crystal  symmetry  case  method  result
delta-AuSn  -  +2% uniaxial strain along [1-100]  TM  density of states within about 0.2 eV of the Fermi level 0.341 states/eV per atom; mean Fermi velocity 11.17 10⁵ m/s; energy relative to the unstrained cell -0.243 meV/atom; uniaxial stress, positive in tension 0.282 GPa
LaTi2PdRh  Fmm2  -  DFT (r2SCAN)  theoretical band gap 0.00 eV